Calculated properties

Crystal, System, Theory, Remark, Result
OH-terminated α-cristobalite SiO2(101) with 4.9 OH nm⁻² as single silanols, "reaction Sn-O-H* + ZnEt2 → Sn-O-ZnEt* + C2H6 (next cycle's ligand exchange; following O-H* + SnCl4 → O-SnCl3* + HCl and then O-SnCl3* + H2O → O-SnCl2(OH)* + HCl and then O-SnCl2(OH)* + H2O → O-SnCl(OH)2* + HCl and then O-SnCl(OH)2* + H2O → O-Sn(OH)3* + HCl; the grafted Sn is bonded to one O and one OH of the surface), 1.63 nm² cell", r2SCAN+rVV10, the starting surface has a lower form, calculated thin-slab E_g including surface states prior to reaction 4.95 eV; calculated band gap of the thin slab at the transition state (surface states included) 3.34 eV; calculated thin-slab E_g including surface states after reaction and desorption of any gaseous byproduct 3.69 eV
clean silicon (001) surface with the 2×1 reconstruction, "reaction GeH3SiH3(g) → GeH2SiH3* + H* (dissociative adsorption) at neighbouring atoms of two dimers in one row (bare Si and bare Si), 2.36 nm² cell", HSE06-D3(BJ)//r2SCAN+rVV10, "its k-points omit Γ, so the gap may be too wide", calculated thin-slab E_g including surface states prior to reaction 0.94 eV; highest occupied orbital energy E_HOMO of the unreacted slab (vacuum level at zero) -5.50 eV; position of the initial slab's lowest empty electronic state relative to E_vac -4.56 eV; calculated band gap of the thin slab at the transition state (surface states included) 0.97 eV; calculated band gap E_g of the thin slab with its surface states in the product-adsorbed configuration 0.84 eV